First-principles data

Q: What does dielectric-dependent PBE0 give for amorphous Hf0.7Y0.3O1.85/4H-SiC (remark: a learned potential made the glass)?
A: The computed insulator gap is 6.188 eV.

Task: estimate the dielectric-dependent PBE0 result for amorphous P0.9Be0.1O2.35/3C-SiC (remark: a learned potential made the glass; this method failed its lab check).
Answer: computed insulator gap 9.383 eV

Q: What does dielectric-dependent PBE0 give for amorphous Hf0.5Si0.5O1.45N0.36/Si (remark: a learned potential made the glass; this method failed its lab check)?
A: The computed insulator gap is 5.799 eV.

Q: What does dielectric-dependent PBE0 give for amorphous Zr0.9Si0.1O2/GaP (remark: a learned potential made the glass; this method failed its lab check)?
A: The computed insulator gap is 5.699 eV.

Q: What does dielectric-dependent PBE0 give for amorphous TiO2/InGaSb2 (remark: a learned potential made the glass; this method failed its lab check)?
A: The computed insulator gap is 4.660 eV.

Task: estimate the dielectric-dependent PBE0 result for amorphous Sr0.9Si0.1O0.94N0.1/single-layer WS2 (remark: a learned potential made the glass; this method failed its lab check).
Answer: computed insulator gap 2.962 eV

Q: What does dielectric-dependent PBE0 give for amorphous NbSmO4/Ge (remark: a learned potential made the glass; this method failed its lab check; 4f levels left out)?
A: The computed insulator gap is 5.442 eV.

Task: estimate the dielectric-dependent PBE0 result for amorphous Sr0.6Be0.4O1 on GaN (remark: a learned potential made the glass).
Answer: computed insulator gap 5.511 eV

Q: What does dielectric-dependent PBE0 give for amorphous B0.6Si0.4O1.46N0.16/4H-SiC (remark: a learned potential made the glass)?
A: The computed insulator gap is 9.292 eV.

Q: What does dielectric-dependent PBE0 give for amorphous Zr0.9Si0.1O2 on monolayer MoS2 (remark: a learned potential made the glass; this method failed its lab check)?
A: The computed insulator gap is 5.699 eV.

Q: What does dielectric-dependent PBE0 give for amorphous Ga2O3/InGaAs2 (remark: a learned potential made the glass; this method failed its lab check)?
A: The computed insulator gap is 4.686 eV.

Task: estimate the dielectric-dependent PBE0 result for amorphous Mg2Y2O5/InGaAs2 (remark: a learned potential made the glass; this method failed its lab check).
Answer: computed insulator gap 5.670 eV